DFT results

[PBEsol, at the ground state's structure] Gd4LuSc3O12 [P-1, #2], site: Gd1: estimated depth of Ce³⁺'s 5d level below the conduction band = 0.79 eV
[hybrid DFT (HSE06)] Li2Ca2SbAs [Pmc21, #26]: calculated least direct gap = 1.55 eV, calculated band gap with spin-orbit coupling = 1.42 eV
[a learned potential, on a structure that the potential relaxed and DFT didn't] BaIrGe [P4/nmm]: volume by a learned potential, on a structure that it relaxed and DFT didn't = 23.47 Å³ per atom, formation energy by a learned potential, on a structure that it relaxed and DFT didn't = -0.406 eV per atom, energy above rivals by a learned potential, on a structure that it relaxed and DFT didn't = 185 meV per atom
[DFT (r2SCAN)] PrCoB4 [I4/mmm, #139]: bulk modulus = 190 GPa
[r²SCAN+rVV10] TaNClF [C2/m, #12]: energy above competing phases = 32 meV/atom
[r²SCAN+rVV10] Sr2MgCdSb2Te [R3m, #160]: volume = 32.0 Å³ per atom
[r²SCAN+rVV10] HgZn11Ga2Al2S16Cl4 [P-4, #81]: density = 3.87 g/cm³, energy above competing phases = 30 meV/atom, cohesive energy = 3.46 eV/atom
[DFT (r2SCAN)] AgGaSnF7 [Imma, #74]: magnetic moment = 0.00 μB per atom
[hybrid DFT (HSE06)] TlSc13Te20 [C2/m, #12]: calculated band gap = 0.97 eV
[DFT (r2SCAN)] CrHf2N4 [R3m, #160]: formation energy = -1.37 eV per atom
[DFT (r2SCAN)] Ta4FeCo3Ge4 [P-43m, #215]: formation energy = -0.38 eV per atom
[DFT (r2SCAN)] Sc2ZrN3 [Immm]: shear modulus = 176 GPa, Young's modulus = 421 GPa
[r²SCAN+rVV10] silver tantalate [R-3c, #167]: formation energy = -2.27 eV per atom
[DFT (r2SCAN)] vanadia [Cc, #9]: formation energy = -2.46 eV per atom; vs expt.: V2O5 (Pmmn): formation enthalpy -373 kcal/mol (298 K)
[r²SCAN+rVV10] Ca3MgTe4 [R-3m, #166], (01-18)-oriented surface: ionization energy = 4.96 eV
[DFT (r2SCAN)] LaW2O7 [I4/mmm, #139], (001)-oriented surface (remark: on (001), next to O and W): barrier to splitting gaseous H2 in r2SCAN = 1.89 eV, transition-state energy for splitting H2 in r2SCAN = 1.89 eV
[DFT (r2SCAN)] La6Ni10Br [Cmmm, #65]: formation energy = -0.39 eV per atom
[r²SCAN+rVV10] Ge2ClF3 [P212121, #19]: magnetic moment = 0.00 μB per atom
[hybrid DFT (HSE06)] Li16O7(O2) [I4/mmm, #139]: magnetic moment = 0.00 μB per atom
[DFT (r2SCAN)] TlCu4Mg7Al4Se16 [P2, #3]: volume = 24.4 Å³ per atom
[r²SCAN+rVV10] La3IrC4 [C2/m], (001) surface: work function = 2.39 eV
[DFT (r2SCAN)] TiTa3Al8 [P4/mmm, #123]: bulk modulus = 141 GPa
[DFT (r2SCAN)] CaGa2SiO6 [P21/c, #14]: density = 4.51 g/cm³, energy above competing phases = 25 meV/atom, cohesive energy = 5.62 eV/atom
[DFT (r2SCAN)] HoCo2Ga [Pmma, #51]: volume = 16.1 Å³ per atom